{"formula": "Al₂Ga₂GeO₈", "sg": "#12", "case": "+2% strain along [001], no Poisson relaxation", "xc": "MACE-MPA-0+D3(BJ) (machine-learned potential)", "strain energy per atom [meV per atom]": 4.346, "uniaxial normal stress (compression negative) [GPa]": 6.601}
{"formula": "Co₃Ti₃Ge₂Si", "sg": "#174", "case": "(101̄0) in-plane biaxial strain of +0.75%", "xc": "MACE-MPA-0 (machine-learned potential)", "strain energy per atom [meV per atom]": 1.182, "mean in-plane normal stress in the tension-positive convention [GPa]": 1.839}
{"formula": "BiNb", "sg": "#109", "case": "(001) in-plane biaxial strain of +0.8%", "xc": "DFT (PBE)", "strain energy per atom [meV per atom]": 1.629, "mean in-plane normal stress in the tension-positive convention [GPa]": 1.504}
{"formula": "ZnCdSeTe", "sg": "#160", "case": "biaxially strained by +2.4% in the (101̄0) plane, cell otherwise fixed", "xc": "MACE-MPA-0 (machine-learned potential)", "strain energy per atom [meV per atom]": 9.707, "mean in-plane normal stress in the tension-positive convention [GPa]": 2.045}
{"formula": "GaBi₂ScO₆", "sg": "#146", "case": "-1.5% [0001] uniaxial strain", "xc": "MACE-MPA-0 (machine-learned potential)", "strain energy per atom [meV per atom]": 1.206, "uniaxial normal stress (compression negative) [GPa]": -1.874}
{"formula": "Zr2GeSiO8", "sg": "I-4", "case": "+3% biaxial strain in the (110) plane, other dimensions held", "xc": "PET-OMat-S (machine-learned potential)", "strain energy per atom [meV per atom]": 25.13, "mean in-plane normal stress in the tension-positive convention [GPa]": 11.83}
{"formula": "ordered CaSe₀.₅Te₀.₅", "sg": "#166", "case": "(101̄0) in-plane biaxial strain of -3%", "xc": "DFT (PBE)", "strain energy per atom [meV per atom]": 14.80, "mean in-plane normal stress in the tension-positive convention [GPa]": -2.741}
{"formula": "ZnHgSeTe", "sg": "Pmm2", "case": "+3% biaxial strain in the (001) plane", "xc": "DFT (PBE)", "strain energy per atom [meV per atom]": 7.657, "mean in-plane normal stress in the tension-positive convention [GPa]": 1.359}